First-principles data

Q: What does r²SCAN+rVV10 give for the TiN(100)-supported Co_5 cluster (bare support) (lowest-energy 3D or upright configuration)?
A: The shortest Co-Co internuclear distance in the cluster is 2.28 Å, the shortest adsorbate–N(surface) distance is 1.87 Å, the net atomic charge summed over the cluster, Bader method is -0.23 e, the net Hirshfeld spin moment of the cluster is 9.4 μB and the adhesion energy relative to the free cluster frozen in its supported geometry (positive = bound) is 7.34 eV.

Q: What does DFT (PBEsol) give for a 4-atom Co cluster on a θ-TaN(0001) slab whose next N plane is replaced entirely by NH (most stable of the structures adsorbed flat) (remark: a lower flat form between the capping groups may have been missed; its magnetic state differs between methods; an idealized termination)?
A: The shortest Co-Co internuclear distance in the cluster is 2.12 Å, the shortest adsorbate–H(surface) distance is 2.30 Å, the net atomic charge summed over the cluster, Bader method is -0.08 e, the net Hirshfeld spin moment of the cluster is 9.2 μB and the adhesion energy relative to the free cluster frozen in its supported geometry (positive = bound) is 0.74 eV.